GFN1-xTB (tight binding) run on SC16 GaAs (Pa-3), -4.5% uniaxial strain along [111], other dimensions held finished: energy difference ΔE with respect to the unstrained lattice = 15.26 meV per atom, σ_uniaxial (tensile > 0) = -5.105 GPa
PET-OMAD-S (machine-learned potential) run on SrLaCu2Al12 (I4/mmm) finished: mean atomic volume = 19.0 Å^3/atom
optB86b-vdW run on CrPt5 (Pm), +2.4% uniaxial strain along [010] finished: DOS within ~0.4 eV of E_F = 1.236 states/eV per atom, largest local magnetic moment (spin contribution) = 2.586 μB
PBEsol run on HfFe2Al (Fm-3m) finished: mean atomic volume = 13.1 Å^3/atom
PBEsol run on Zn6SSeTe4 (Cm) finished: directional harmonic mean hole mass ⟨1/m_h*⟩⁻¹ = 0.252 m0
r2SCAN-L run on C4H11NO2 (P21/c) finished: calculated E_g (direct) = 5.387 eV
PBEsol run on Mg2SnSiN4 (I-42m) finished: median optical transition energy E_med = 6.768 eV
r²SCAN run on Ta2Co3NiSi6 (R3m) finished: mean atomic volume = 13.8 Å^3/atom